DFT results

Compound & System & Theory & Remark & ¹¹⁵In isotropic hyperfine coupling constant [MHz] & ¹¹⁵In hyperfine coupling tensor principal component (smallest in magnitude) [MHz] & Principal ¹¹⁵In hyperfine coupling constant of intermediate magnitude [MHz] & Principal ¹¹⁵In hyperfine coupling constant of greatest magnitude [MHz] \\
\hline
amorphous InGaZnO4 of low density (5.24 g/cm³) & In atom (neighbours O at 2.04, 2.11, 2.16 and 2.51 Å; nearest metal Zn at 3.05 Å; 1.94 Å from the defect) with the most spin in its sphere at an O vacancy holding one H (charge 0; as H on metal; the missing O was bonded to 2 In and 1 Zn; nearest metals In at 1.8 Å, In at 1.9 Å, Zn at 2.2 Å, Zn at 2.5 Å and In at 3.5 Å) & r2SCAN & not checked against measurements; a learned potential made the glass; this method's Ga and In couplings were 30 to 70% too small in two measured radicals; the isotropic part lacks core polarization; this form is never the stable one in HSE06 & 2695 & 2620 & 2624 & 2840 \\